DFT results

PBE gives Ni2 Pt4 Si3 in Amm2, no. 38 a density of 13.29 g/cm³, a mean distance to the nearest neighbour of 2.377 Å, a lattice constant a of 3.562 Å, a lattice constant c of 6.434 Å and a mean distance from Ni to its 12 nearest neighbours of 2.653 Å.

PBE gives Mo1 Nb1 S8 Ta2 in Pmmm, no. 47 a density of 5.580 g/cm³, a mean distance to the nearest neighbour of 2.419 Å, a lattice constant a of 3.327 Å, a lattice constant b of 8.488 Å, a lattice constant c of 8.507 Å and a mean distance from Ta to its 6 nearest neighbours of 2.443 Å.

PBE gives Ca9 Ge2 O3 Sn1 in P-3m1, no. 164 a density of 3.412 g/cm³, a mean distance to the nearest neighbour of 2.582 Å, a lattice constant a of 6.760 Å, a lattice constant c of 8.272 Å, a mean distance from Sn to its 12 nearest neighbours of 3.394 Å and a mean distance from Ge to its 12 nearest neighbours of 3.371 Å.

PBE gives Ge1 Li1 N3 Si1 in Cm, no. 8 a density of 3.889 g/cm³, a mean distance to the nearest neighbour of 1.809 Å, a lattice constant a of 5.456 Å, a lattice constant b of 9.449 Å, a lattice constant c of 4.958 Å and a β of the conventional cell of 90.03 °.

PBE gives C4 Ge1 N8 Si1 in P-43m, no. 215 a density of 1.382 g/cm³, a mean distance to the nearest neighbour of 1.284 Å, a lattice constant a of 6.793 Å, a mean distance from Si to its 4 nearest neighbours of 1.685 Å and a mean distance from Ge to its 4 nearest neighbours of 1.779 Å.

r²SCAN+D3(BJ) predicts that Bi2Sb2S3TeSe2 in Pm has a density of 6.298 g/cm³, a mean distance to the nearest neighbour of 2.811 Å, a lattice constant a of 7.018 Å, a lattice constant b of 4.058 Å, a lattice constant c of 19.49 Å and a β of the conventional cell of 97.74 °.

r²SCAN+D3(BJ) predicts that Ge2 P6 Pb3 Sn1 in P31m, no. 157 has a density of 5.257 g/cm³, a mean distance to the nearest neighbour of 2.437 Å, a lattice constant a of 6.688 Å, a lattice constant c of 8.736 Å, a mean distance from Sn to its 4 nearest neighbours of 2.557 Å and a mean distance from Ge to its 4 nearest neighbours of 2.367 Å.

PBE gives C1 Hf2 N1 in P4/mmm, no. 123 a density of 13.04 g/cm³, a mean distance to the nearest neighbour of 2.300 Å, a mean distance from N to its 6 nearest neighbours of 2.302 Å and a mean distance from C to its 6 nearest neighbours of 2.302 Å.

r²SCAN predicts that Al1 In3 in Pm-3m, no. 221 has a density of 6.427 g/cm³, a mean distance to the nearest neighbour of 3.237 Å, a lattice constant a of 4.578 Å, a mean distance from Al to its 12 nearest neighbours of 3.237 Å and a mean distance from In to its 12 nearest neighbours of 3.237 Å.

PBEsol gives As1 Co2 Ni2 P3 in Pmm2, no. 25 a density of 6.786 g/cm³, a mean distance to the nearest neighbour of 2.286 Å, a lattice constant a of 3.435 Å, a lattice constant b of 4.863 Å, a lattice constant c of 5.904 Å and a mean distance from As to its 6 nearest neighbours of 2.369 Å.

PBE predicts that Ga1 In1 N2 in P-4m2, no. 115 has a density of 6.389 g/cm³, a mean distance to the nearest neighbour of 2.040 Å, a mean distance from In to its 4 nearest neighbours of 2.164 Å and a mean distance from Ga to its 4 nearest neighbours of 1.998 Å.

r²SCAN predicts that Si3GeCSn in Cm has a density of 4.206 g/cm³, a mean distance to the nearest neighbour of 2.134 Å, a lattice constant a of 16.56 Å, a lattice constant b of 3.731 Å, a lattice constant c of 7.551 Å and a β of the conventional cell of 103.2 °.

PBE predicts that Ge2 Hf1 O8 Ti1 in Immm, no. 71 has a density of 6.418 g/cm³, a mean distance to the nearest neighbour of 1.949 Å, a lattice constant a of 5.986 Å, a lattice constant b of 6.521 Å, a lattice constant c of 6.623 Å and a mean distance from Ti to its 6 nearest neighbours of 1.983 Å.

PBE predicts that Au1 Cu1 Y2 in Fm-3m, no. 225 has a density of 8.136 g/cm³, a mean distance to the nearest neighbour of 3.074 Å, a lattice constant a of 7.100 Å, a mean distance from Cu to its 8 nearest neighbours of 3.074 Å and a mean distance from Au to its 8 nearest neighbours of 3.074 Å.

PBE gives As1 Ga8 P6 Sb1 in Cm, no. 8 a density of 4.394 g/cm³, a mean distance to the nearest neighbour of 2.402 Å, a lattice constant a of 26.06 Å, a lattice constant b of 3.976 Å, a lattice constant c of 6.886 Å and a β of the conventional cell of 95.08 °.

PBE+D3(BJ) gives Mo1 Re1 S7 Se1 W2 in Pm, no. 6 a density of 7.512 g/cm³, a mean distance to the nearest neighbour of 2.407 Å, a lattice constant a of 5.494 Å, a lattice constant b of 3.154 Å, a lattice constant c of 12.30 Å and a β of the conventional cell of 98.57 °.

PBEsol gives Ga2 K1 Na1 Te4 in I422, no. 97 a density of 5.038 g/cm³, a mean distance to the nearest neighbour of 2.844 Å, a lattice constant a of 8.284 Å, a lattice constant c of 6.839 Å and a mean distance from Ga to its 4 nearest neighbours of 2.652 Å.

Measurements on BiVO4 (I41/amd) find a density of 6.25 g/cm³ (dreyerite, X-ray) and a = 7.3, c = 6.457 Å (zircon). PBE gives tetragonal zircon BiVO4 in I41/amd a density of 6.066 g/cm³, a mean distance to the nearest neighbour of 1.845 Å, a lattice constant a of 7.398 Å, a lattice constant c of 6.481 Å and a mean distance from Bi to its 8 nearest neighbours of 2.472 Å.

r²SCAN predicts that O3 S5 Zr4 in Pm, no. 6 has a density of 4.221 g/cm³, a mean distance to the nearest neighbour of 2.285 Å, a lattice constant a of 6.799 Å, a lattice constant b of 3.462 Å, a lattice constant c of 9.688 Å and a β of the conventional cell of 98.54 °.

PBE+D3(BJ) predicts that Mo1 S8 Ti1 V1 W1 in Pmm2, no. 25 has a density of 5.085 g/cm³, a mean distance to the nearest neighbour of 2.377 Å, a lattice constant a of 3.170 Å, a lattice constant b of 11.80 Å, a lattice constant c of 5.544 Å and a mean distance from V to its 6 nearest neighbours of 2.352 Å.

r²SCAN gives Li4 Nb3 O12 Ta1 in R3, no. 146 a density of 5.350 g/cm³, a mean distance to the nearest neighbour of 1.920 Å, a lattice constant a of 5.133 Å, a lattice constant c of 27.72 Å, a mean distance from Nb to its 6 nearest neighbours of 2.003 Å and a mean distance from Ta to its 6 nearest neighbours of 2.002 Å.

r²SCAN predicts that F6 Na2 Ni1 in Fm-3m, no. 225 has a density of 3.499 g/cm³, a mean distance to the nearest neighbour of 1.966 Å, a lattice constant a of 7.459 Å and a mean distance from Na to its 12 nearest neighbours of 2.639 Å.

PBEsol gives Al1 In1 N2 in Cm, no. 8 a density of 5.502 g/cm³, a mean distance to the nearest neighbour of 1.973 Å, a lattice constant a of 12.19 Å, a lattice constant b of 3.302 Å, a lattice constant c of 7.910 Å and a β of the conventional cell of 105.0 °.

r²SCAN gives Na6 S1 Se3 Zn1 in P6$_3$mc, no. 186 a density of 3.040 g/cm³, a mean distance to the nearest neighbour of 2.648 Å, a lattice constant a of 9.217 Å, a lattice constant c of 7.013 Å, a mean distance from Se to its nearest neighbour of 2.480 Å and a mean distance from S to its nearest neighbour of 2.354 Å.

PBE+D3(BJ) gives Ga6 In6 S2 Se9 Te1 in P31m, no. 157 a density of 5.127 g/cm³, a mean distance to the nearest neighbour of 2.554 Å, a lattice constant a of 6.727 Å, a lattice constant c of 16.61 Å, a mean distance from S to its 3 nearest neighbours of 2.520 Å and a mean distance from Te to its 3 nearest neighbours of 2.802 Å.

PBEsol predicts that Ba3 N8 Si4 Sr1 in Cm, no. 8 has a density of 5.074 g/cm³, a mean distance to the nearest neighbour of 1.987 Å, a lattice constant a of 11.30 Å, a lattice constant b of 5.589 Å, a lattice constant c of 7.506 Å and a β of the conventional cell of 90.84 °.

PBEsol gives InGa2AlP4 in C2 a density of 3.936 g/cm³, a mean distance to the nearest neighbour of 2.383 Å, a lattice constant a of 7.859 Å, a lattice constant b of 22.14 Å, a lattice constant c of 5.552 Å and a β of the conventional cell of 135.0 °.

PBEsol gives Cd3 Hg1 Te4 in P-43m, no. 215 a density of 6.356 g/cm³, a mean distance to the nearest neighbour of 2.811 Å, a lattice constant a of 6.494 Å, a mean distance from Hg to its 4 nearest neighbours of 2.820 Å and a mean distance from Cd to its 4 nearest neighbours of 2.809 Å.

PBE gives Ge1 Hf4 O16 Si1 Sn1 Ti1 in Pmmm, no. 47 a density of 7.397 g/cm³, a mean distance to the nearest neighbour of 1.948 Å, a lattice constant a of 6.226 Å, a lattice constant b of 6.651 Å, a lattice constant c of 6.707 Å and a mean distance from Sn to its 6 nearest neighbours of 2.065 Å.

PBEsol gives Al1 Ga1 O6 Sc2 in R3, no. 146 a density of 4.600 g/cm³, a mean distance to the nearest neighbour of 1.938 Å, a lattice constant a of 5.123 Å, a lattice constant c of 13.47 Å, a mean distance from Sc to its 6 nearest neighbours of 2.118 Å and a mean distance from Al to its 6 nearest neighbours of 1.932 Å.

PBEsol gives Y2Fe3CoB4 in C222 a density of 6.320 g/cm³, a mean distance to the nearest neighbour of 2.162 Å, a lattice constant a of 5.058 Å, a lattice constant b of 9.194 Å, a lattice constant c of 5.057 Å and a mean distance from Co to its 4 nearest neighbours of 1.983 Å.

PBEsol gives B4 Li3 Na1 O8 in P1, no. 1 a density of 2.139 g/cm³, a mean distance to the nearest neighbour of 1.518 Å, a lattice constant a of 4.401 Å, a lattice constant b of 5.723 Å, a lattice constant c of 6.903 Å and a mean distance from Li to its 4 nearest neighbours of 2.011 Å.